[PBE] ordered In₀.₇₅Al₀.₁₂₅Ga₀.₁₂₅Te (space group Amm2, orthorhombic): mixing enthalpy with respect to Cmcm In₃GaTe₄ and Cmcm In₃AlTe₄ = 0.076 meV atom⁻¹